Calculated properties

tetragonal Ba9SrCa2 [P4/mmm, no. 123], neutral strontium-on-barium antisite (site 2 of 4), 24-atom simulation cell, with respect to the elemental phases / BEEF-vdW (remark: doubtful: it includes the strain energy of another functional's geometry) / defect formation energy: 0.04 eV
tetragonal VCr3 [P4/mmm, no. 123], neutral chromium-on-vanadium antisite, 32-atom supercell, Cr-rich conditions / LDA (remark: doubtful: it includes the strain energy of another functional's geometry) / defect formation energy: 0.14 eV
hexagonal SrRh6As4 [P-6m2, no. 187], neutral carbon interstitial, 33-atom simulation cell, with respect to the elemental phases / GGA-PBEsol / defect formation energy: 3.47 eV
Ga2SbBi [P-4m2], neutral Bi vacancy, 32-atom cell, from the pure elements / r²SCAN (remark: doubtful) / defect formation energy: 2.41 eV
tetragonal Sr2YRh4Sb3 [P-4m2, no. 115], neutral strontium vacancy, 30-atom simulation cell, with respect to the elemental phases / GGA-PBEsol / defect formation energy: 3.17 eV
tetragonal Ba2SrHf2O7 [I4/mmm, no. 139], neutral strontium-on-hafnium antisite, 24-atom simulation cell, with respect to the elemental phases / r²SCAN (remark: doubtful) / defect formation energy: 10.08 eV
trigonal ordered Hf0.75Zr0.25P [P3m1, no. 156], neutral hafnium-on-zirconium antisite, 32-atom simulation cell, with respect to the elemental phases / PET-MAD-S 1.6 (machine-learned potential) / defect formation energy: 0.29 eV
monoclinic Ag2In6Sn [Cm, no. 8], neutral tin-on-indium antisite (site 6 of 6), 27-atom simulation cell, with respect to the elemental phases / r²SCAN+SOC / defect formation energy: 0.25 eV
monoclinic Ga6AlN7 [Cm, no. 8], neutral nitrogen vacancy (site 1 of 7), 28-atom simulation cell, with respect to the elemental phases / HSE (remark: doubtful: it includes the strain energy of another functional's geometry) / defect formation energy: 4.08 eV
rhombohedral ordered K0.5Na0.5SrBr3 [R3, no. 146], neutral bromine vacancy (site 2 of 2), 30-atom simulation cell, with respect to the elemental phases / HSE / defect formation energy: 4.27 eV
tetragonal Ta2Mo3 [I4/mmm, no. 139], neutral molybdenum vacancy (8-fold site), 25-atom supercell, Mo-rich conditions / GGA-PBEsol / defect formation energy: 3.42 eV
monoclinic Hf2VSnS8 [P2/m, no. 10], neutral sulfur vacancy (next to 1 Hf and 2 V), 36-atom simulation cell, with respect to the elemental phases / r²SCAN+D3(BJ) / defect formation energy: 1.07 eV
rhombohedral Ag2Cu3Al2 [R3m, no. 160], neutral carbon interstitial, 28-atom simulation cell, with respect to the elemental phases / r²SCAN / defect formation energy: 1.72 eV
orthorhombic ZnVAlO4 [Imma, no. 74], neutral vanadium-on-aluminum antisite, 28-atom simulation cell, with respect to the elemental phases / LDA (remark: doubtful: it includes the strain energy of another functional's geometry) / defect formation energy: 1.85 eV
trigonal ordered Mg0.25Hg0.25Zn0.5Te [P3m1, no. 156], neutral zinc-on-mercury antisite, 32-atom simulation cell, with respect to the elemental phases / HSE (remark: doubtful: it includes the strain energy of another functional's geometry) / defect formation energy: -0.76 eV
hexagonal TaWCN [P-6m2, no. 187], neutral nitrogen vacancy, 32-atom simulation cell, with respect to the elemental phases / r²SCAN / defect formation energy: 4.07 eV
Ga8AsSb7 [Amm2], neutral Ga vacancy (site 2 of 5), 32-atom cell, from the pure elements / HSE (remark: doubtful: a missing or small moment may come from starting with too little spin, or none) / defect formation energy: 2.93 eV
MnPd2Ga [P4/mmm], neutral Mn vacancy, 32-atom cell, from the pure elements / GGA-PBEsol / defect formation energy: 0.46 eV
trigonal ordered In0.875Ga0.125Se [P3m1, no. 156], neutral selenium vacancy (site 8 of 8), 48-atom simulation cell, with respect to the elemental phases / r²SCAN+D3(BJ) / defect formation energy: 2.60 eV
monoclinic Li3Ba2NbN4 [C2/c, no. 15], neutral niobium vacancy, 60-atom simulation cell, with respect to the elemental phases / GGA-PBEsol (remark: doubtful: a label or description may not fit the structure that was computed) / defect formation energy: 11.10 eV
monoclinic ordered Sc0.875Ga0.125N [C2/m, no. 12], neutral nitrogen vacancy (site 3 of 4), 32-atom simulation cell, with respect to the elemental phases / LDA (remark: doubtful: it includes the strain energy of another functional's geometry) / defect formation energy: 4.21 eV
tetragonal In3SbSe2 [I4/mmm, no. 139], neutral indium-on-antimony antisite, 30-atom simulation cell, with respect to the elemental phases / r²SCAN / defect formation energy: 0.38 eV
As2O3, neutral oxygen vacancy (site 2 of 3) in a sheet, 20-atom supercell, O-rich conditions / r²SCAN+rVV10 (remark: doubtful: it includes the strain energy of another functional's geometry) / defect formation energy: 3.21 eV
MoCoGa [I4mm], neutral Ga vacancy, 27-atom cell, from the pure elements / SevenNet-l3i5 (machine-learned potential) (remark: doubtful: it relaxed to a cell whose proportions differ from the given one's by over 8%) / defect formation energy: 1.93 eV